Calculated properties

| crystal | symmetry | theory | formation enthalpy [eV per atom] |
|---|---|---|---|
| NaMg2TiF8 | Cmmm, #65 | r²SCAN+U | -3.64 |
| Ba2BiSnTe5 | Cmc21 | r²SCAN+rVV10 | -1.07 |